According to LDA, a neutral cadmium vacancy in CdZr [P4/nmm] (Cd-rich environment, 36 atoms per supercell) (remark: doubtful: it includes the strain energy of another functional's geometry) has a defect formation enthalpy ΔH_f of 1.60 eV.
At the MS-PBEl level, a neutral Pd-on-Ge antisite (next to 3 Nb and 6 Pd) in NbPdGe [P-62m] (27-atom cell, from the pure elements) (remark: doubtful: it includes the strain energy of another functional's geometry) shows a defect formation enthalpy ΔH_f of 1.06 eV.
At the LDA level, a neutral N vacancy in NiC2N2S2 [C2/m] (42-atom cell, from the pure elements) (remark: doubtful: it includes the strain energy of another functional's geometry) shows a defect formation enthalpy ΔH_f of 1.93 eV.
According to r2SCAN-L, a neutral zinc antisite on the gallium site in ordered Mg0.75Zn0.25Ga [P-1] (32-atom supercell, referenced to the pure elements) (remark: doubtful: it includes the strain energy of another functional's geometry) has a defect formation enthalpy ΔH_f of -0.05 eV.
At the r²SCAN level, a neutral scandium antisite on the molybdenum site in MoO6Sc2 [P42/mnm] (36-atom supercell, referenced to the pure elements) shows a defect formation enthalpy ΔH_f of 3.09 eV.
At the GGA-PBEsol level, a neutral iridium vacancy (next to 4 Ir, 4 W and 4 Zn) in Ir3W2Zn [P4/mmm] (24-atom supercell, referenced to the pure elements) shows a defect formation enthalpy ΔH_f of 2.50 eV.
According to GGA-PBEsol, neutral interstitial oxygen in AlGa5N6 [Pmm2] (48-atom supercell, referenced to the pure elements) has a defect formation enthalpy ΔH_f of 1.60 eV.
According to SevenNet-l3i5 (machine-learned potential), a neutral Zn-on-Si antisite in Cu2ZnSiSe3Te [Cm] (32-atom cell, from the pure elements) has a defect formation enthalpy ΔH_f of -0.14 eV.
According to PET-OMat-S (machine-learned potential), a neutral selenium vacancy (3-fold site) in Ag2Ba2Se3 [P-1] (28-atom supercell, referenced to the pure elements) has a defect formation enthalpy ΔH_f of 2.72 eV.
At the GGA-PBEsol level, a neutral copper antisite on the gallium site in CuGaO6Sn2 [R3] (40-atom supercell, referenced to the pure elements) (remark: doubtful: a missing or small moment may come from starting with too little spin, or none) shows a defect formation enthalpy ΔH_f of 3.08 eV.
According to r²SCAN, a neutral magnesium vacancy (site 1 of 3) in ordered Mg0.375Cd0.625Te [Pm] (32-atom supercell, referenced to the pure elements) has a defect formation enthalpy ΔH_f of 4.13 eV.
At the r²SCAN level, a neutral Zr vacancy in Zr2MoB6 [P6/mmm] (27-atom cell, from the pure elements) shows a defect formation enthalpy ΔH_f of 3.58 eV.
According to GGA-PBEsol, a neutral tantalum vacancy (next to 5 Si, 4 Ta and 6 Ti) in Si6Ta5Ti5 [Amm2] (32-atom supercell, referenced to the pure elements) has a defect formation enthalpy ΔH_f of 3.09 eV.
According to LDA, a neutral gold vacancy (next to 6 Ag and 7 Au) in Ag6Au8Pt [R-3] (30-atom supercell, referenced to the pure elements) (remark: doubtful: it includes the strain energy of another functional's geometry) has a defect formation enthalpy ΔH_f of 1.48 eV.
At the vdW-DF2 level, a neutral scandium vacancy in Mg7Sc [I4/mmm] (Mg-rich environment, 72 atoms per supercell) (remark: doubtful: it includes the strain energy of another functional's geometry) shows a defect formation enthalpy ΔH_f of 0.77 eV.
At the BLYP level, a neutral nickel vacancy (14-fold site) in Al4CoIrNi2 [I4mm] (32-atom supercell, referenced to the pure elements) (remark: doubtful: it includes the strain energy of another functional's geometry) shows a defect formation enthalpy ΔH_f of 0.44 eV.